Simulation summary

HISS predicts that Sb on Ga's site in beta-Ga2O3 in C2/m (on the Ga site with 6 O neighbours at a mean 2.00 Å, net spin 1 μB at charge +1 and 0 μB at charge 0) (remark: one charge is never the lowest (negative U); the host also self-traps holes; such values missed their lab check) has a classical (Franck-Condon) emission energy for radiative hole capture at charge 0 of 2.56 eV and an E_opt (vertical), hole photoionization to the valence band from charge +1 of 5.30 eV.
DFT-HSE06 predicts that Mg on Si's site next to interstitial H in 4H-SiC in P63mc (on the quasi-cubic site of Si, net spin 2 μB at charge +1 and 1 μB at charge 0, in a metastable form at charge +1) (remark: such energies were too low in their lab check) has a classical (Franck-Condon) emission energy for radiative electron capture at charge +1 of 2.62 eV and an E_opt (vertical), hole photoionization to the valence band from charge +1 of 0.52 eV.